Computed values

0.25 ML O(hcp)/Ru(0001)-(2×2), C atom (bonded to H, 2 C and Pt; one of 2 alike) of intact adsorbed Pt(MeCp)Me3, at a coverage of 0.99/nm² by PBEsol ΔSCF on r²SCAN+rVV10 geometries (remark: its lab check passed, but had no case like this; partly dissociated, with a bond stretched by over 18%) -> EB(C 1s) (EF = 0, calibrated to one experimental line) 284.11 eV
wurtzite AlN with Lu on 33.3% of the cation sites, stress-free, one quasi-random Al32Lu16N48 cell, uniform polarization reversal through the layered hexagonal structure by HSE06 on r²SCAN+rVV10 geometries -> calculated energy gap (at the transition state) 2.69 eV